Computed values

r²SCAN run on orthorhombic Si2Ti in Fddd, orthorhombic, F in an interstitial position (F_i), additional low-lying site, F located 1.14 Å from the nearest unrelaxed Si position and adjacent to 2 Si and 1 Ti, host Si relaxed away from the lattice sites finished: shortest F-Si interatomic distance = 1.77 Å, shortest F-Ti interatomic distance = 2.26 Å, shortest F–V_Si distance = 1.4 Å